Simulation summary

| Crystal | System | Functional | Remark | Thermochemical threshold energy at 0 K [eV] |
|---|---|---|---|---|
| the gas-phase dissociative electron attachment e⁻ + SiOF(OH) → SiF(OH)⁻ + O | - | ωB97M-V//ωB97X-D3(BJ) | not checked against measurements | 5.50 |
| reaction ReO3F(g) + e⁻ → ReO3⁺(g) + F⁻(g) + e⁻ | - | r2SCAN-D4//ωB97X-D3(BJ) | not checked against measurements | 12.83 |
| dissociative electron attachment to gas-phase VOCl3 yielding VOCl2⁻ + Cl | - | CCSD(T)//ωB97X-D3(BJ) | not checked against measurements; some of this molecule's thresholds have a large triples correction | 0.76 |
| gas-phase ion-pair formation e⁻ + Fe(OH)(Me-amd) → Fe(OH)⁺ + Me-amd⁻ + e⁻ | Me-amd: N,N'-dimethylacetamidinato | r2SCAN-D4//ωB97X-D3(BJ) | not checked against measurements | 10.01 |
| gas-phase electron-impact dissociative ionization e + TiF2Cl → TiFCl⁺ + F + 2e | - | B2GP-PLYP-D3(BJ)//ωB97X-D3(BJ) | not checked against measurements | 14.20 |
| the gas-phase ion-pair formation e⁻ + HfH(NMe2)3 → HfH(NMe2)2⁺ + NMe2⁻ + e⁻ | - | B2GP-PLYP-D3(BJ)//ωB97X-D3(BJ) | not checked against measurements | 9.59 |
| gas-phase dissociative ionization e⁻ + MgMe(OH) → MgMe⁺ + OH + 2 e⁻ | - | r2SCAN-D4//ωB97X-D3(BJ) | not checked against measurements | 11.27 |
| gas-phase dissociative ionization e⁻ + ZnMe2(SMe2) → ZnMe2 + Me2S⁺ + 2 e⁻ | - | r2SCAN-D4//ωB97X-D3(BJ) | not checked against measurements | 8.64 |
| the gas-phase dissociative electron attachment e⁻ + CCl2BrI → CCl2I + Br⁻ | - | PBE0-D3(BJ)//ωB97X-D3(BJ) | not checked against measurements | -1.14 |
| dissociative ionization of gaseous NbBr4 into NbBr3 + Br⁺ + 2 e⁻ by electron impact | - | PBE0-D3(BJ)//ωB97X-D3(BJ) | not checked against measurements | 15.27 |
| gas-phase dissociative ionization e⁻ + Hf(SiMe3)Cl3 → HfCl3 + SiMe3⁺ + 2 e⁻ | - | PBE0-D3(BJ)//ωB97X-D3(BJ) | not checked against measurements | 8.89 |
| the gas-phase dissociative ionization e⁻ + MgEt2 → MgEt⁺ + C2H5 + 2 e⁻ | - | ωB97M-V//ωB97X-D3(BJ) | not checked against measurements | 8.77 |